{"formula": "Rh", "sg": "#225", "case": "point defect Ni(Rh)", "xc": "r2SCAN + defect scattering theory", "remark": "it's magnetic in only some functionals", "residual resistivity increase per at.% of defects, dilute limit [μΩ cm per at.%]": 1.42}
{"formula": "BN", "sg": "#216", "case": "point defect H(i)", "xc": "r2SCAN with HSE06 band edges", "remark": "a charge may not be stable; not checked against measurements", "zero-phonon line (ZPL) for hole capture at q = 0 [eV]": 3.92, "reorganization energy for hole capture by the q = 0 defect [eV]": 0.66, "mean energy of the phonons coupled to hole capture by a centre of charge 0 [meV]": 223, "classical barrier ΔEb for non-radiative hole capture in the 0 charge state [eV]": 3.99, "free-to-bound emission linewidth at 300 K (hole capture in charge state 0) [eV]": 0.91}
{"formula": "TiN", "sg": "#225", "case": "unsupported (110) film with a thickness of 2.99 nm, made, 20-atomic-layer-thick film", "xc": "DFT (r2SCAN)", "relaxed interlayer distance between layers 1 and 2 from the top [Å]": 1.336, "relaxed interlayer distance between layers 2 and 3 from the top [Å]": 1.558, "relaxed interlayer distance between layers 3 and 4 from the top [Å]": 1.513}
{"formula": "a Si dangling bond (backed by two N and one O) near the interface of Si2N2O on Si(001)", "case": "3.5 Å into the amorphous Si2N2O from interface 1", "xc": "HISS", "remark": "one site in one model; the same calculation in HSE06 missed its lab check", "effective U for charge state 0 [eV]": 2.04}
{"formula": "SiO2(101) (α-cristobalite, OSiMe3: 2.4 nm⁻², OH: 2.4 nm⁻²)", "case": "N atom (in C2H6N; bonded to 2 C, and to Si of the surface) of reacted Sn(NMe2)4 (split into C4H12N2Sn (with no bond to the surface), C2H6N (on Si) and C3H9N (with CH3 from the slab, with no bond to the surface)), adsorption density 0.61 nm⁻²", "xc": "HSE06 ΔSCF on r2SCAN+rVV10 geometries", "remark": "not checked against measurements; one of several forms of this termination; other products may be lower", "ΔBE(N 1s) relative to N bound to 2 C and Sn in TDMASn vapor [eV]": -0.61}
{"formula": "the gas-phase ion-pair formation e⁻ + PtH → Pt⁺ + H⁻ + e⁻", "xc": "ωB97M-V//ωB97X-D3(BJ)", "remark": "not checked against measurements", "thermodynamic threshold (T = 0 K) [eV]": 11.33}
{"formula": "hydroxyl-terminated α-Al2O3(0001) at a bridging OH coverage of 15.3 nm⁻²", "case": "W atom (in F5W; bonded to 5 F, and to O of the surface) of the adsorbed product of the step O-H* + WF6 → O-WF5* + HF, adsorption density 0.73 nm⁻²", "xc": "r2SCAN on r2SCAN+rVV10 geometries", "remark": "the product may have lower forms", "ground-state QTAIM charge of W [e]": 3.32}
{"formula": "isolated neutral Cl–Ge atom pair", "case": "lowest electronic state found, relative to the separated-atom limit", "xc": "scalar-relativistic r2SCAN", "remark": "not checked against measurements", "interaction potential at an internuclear distance of 0.2 Å [eV]": 10198.4, "interaction potential at an internuclear distance of 0.25 Å [eV]": 6289.5, "interaction potential at an internuclear distance of 0.3 Å [eV]": 4057.8, "interaction potential at an internuclear distance of 0.35 Å [eV]": 2750.0, "interaction potential at an internuclear distance of 0.4 Å [eV]": 1950.5, "interaction potential at an internuclear distance of 0.45 Å [eV]": 1435.1}